cubic YbF2
functional: r²SCAN
shear modulus G: 39 GPa
Young's modulus (Y): 103 GPa

Hg2Ge2Sb3P [C2]
functional: r2SCAN+rVV10
remark: without scattering by electrons; metallic, and in good metals electrons carry most of the heat; the lattice part leaves out scattering by electrons, so may be too high
lattice thermal conductivity κa at 300 K from r2SCAN BTE calculations: 0.72 W/m-K
lattice thermal cond. κ_latt ∥ b (T = 300 K, r2SCAN, Boltzmann eq.): 0.81 W/m-K
lattice thermal conductivity along the c axis at 300 K (BTE, r2SCAN): 0.79 W/m-K
isotopically pure average lattice thermal conductivity at 300 K (r2SCAN, BTE): 0.76 W/m-K
lattice thermal conductivity along the most conductive direction at 300 K (BTE, r2SCAN): 0.81 W/m-K

Sc4AsTe3 [Cmmm]
functional: r2SCAN+rVV10, with independent particles
optical constant k of the film at 193 nm: 1.76
film n at 193 nm: 1.96

SnRh3Sr2 [R-3m]
functional: G₀W₀@r2SCAN
τe at 2 eV (G₀W₀): 5.5 fs
inelastic mean free path of electrons at 2 eV from one-shot GW: 3.0 nm
inelastic mean free path of electrons at 5 eV from one-shot GW: 0.9 nm
τh at 2 eV (G₀W₀): 2.6 fs
inelastic mean free path (IMFP) of 2 eV holes from G₀W₀: 0.5 nm